Simulation summary

We ran r2SCAN+rVV10 on Rb₃OI (space group P6₃/mmc) and found that its Pugh's ratio B/G is 1.79, its compressional wave velocity is 2.79 km s⁻¹, its sound velocity v_T (shear mode) is 1.58 km s⁻¹, its average sound velocity is 1.75 km s⁻¹, its Debye temperature (Θ_D) is 161 K and its minimum lattice thermal conductivity is 0.31 W/(m K). We ran DFT-r2SCAN on Nb₁₀Ga₆C (space group P3̄1m) (remark: metallic, and in good metals electrons carry most of the heat) and found that its Pugh's ratio B/G is 1.74, its compressional wave velocity is 6.22 km s⁻¹, its sound velocity v_T (shear mode) is 3.55 km s⁻¹, its average sound velocity is 3.94 km s⁻¹, its Debye temperature (Θ_D) is 465 K and its minimum lattice thermal conductivity is 1.2 W/(m K). We ran DFT-r2SCAN on Na₈Si₇O₁₈ (space group R3̄m) and found that its Pugh's ratio B/G is 1.83, its compressional wave velocity is 8.66 km s⁻¹, its sound velocity v_T (shear mode) is 4.87 km s⁻¹, its average sound velocity is 5.42 km s⁻¹, its Debye temperature (Θ_D) is 723 K and its minimum lattice thermal conductivity is 2.1 W/(m K). We ran r2SCAN+rVV10 on neptunium trisulfide (space group P2₁/m) and found that its Pugh's ratio B/G is 1.86, its compressional wave velocity is 3.23 km s⁻¹, its sound velocity v_T (shear mode) is 1.81 km s⁻¹, its average sound velocity is 2.01 km s⁻¹, its Debye temperature (Θ_D) is 209 K and its minimum lattice thermal conductivity is 0.46 W/(m K). When Ca₂Pd₄ZnSn₃ (space group P4̄m2) is calculated with DFT-r2SCAN (remark: metallic, and in good metals electrons carry most of the heat), the Pugh's ratio B/G is 7.31, the compressional wave velocity is 3.73 km s⁻¹, the sound velocity v_T (shear mode) is 1.27 km s⁻¹, the average sound velocity is 1.44 km s⁻¹, the Debye temperature (Θ_D) is 154 K and the minimum lattice thermal conductivity is 0.45 W/(m K). When Y3GaS2 (space group Immm) is calculated with DFT-r2SCAN (remark: metallic, and in good metals electrons carry most of the heat), the Pugh's ratio B/G is 1.52, the compressional wave velocity is 5.57 km s⁻¹, the sound velocity v_T (shear mode) is 3.30 km s⁻¹, the average sound velocity is 3.66 km s⁻¹, the Debye temperature (Θ_D) is 384 K and the minimum lattice thermal conductivity is 0.84 W/(m K). We ran DFT-r2SCAN on Sr₂Ca₆IrPd (space group Fm3̄m) (remark: metallic, and in good metals electrons carry most of the heat) and found that its Pugh's ratio B/G is 1.79, its compressional wave velocity is 3.89 km s⁻¹, its sound velocity v_T (shear mode) is 2.20 km s⁻¹, its average sound velocity is 2.45 km s⁻¹, its Debye temperature (Θ_D) is 219 K and its minimum lattice thermal conductivity is 0.42 W/(m K). We ran r2SCAN+rVV10 on La₆Bi₂ON (space group Fm3̄m) (remark: metallic, and in good metals electrons carry most of the heat) and found that its Pugh's ratio B/G is 2.01, its compressional wave velocity is 3.96 km s⁻¹, its sound velocity v_T (shear mode) is 2.17 km s⁻¹, its average sound velocity is 2.41 km s⁻¹, its Debye temperature (Θ_D) is 243 K and its minimum lattice thermal conductivity is 0.53 W/(m K).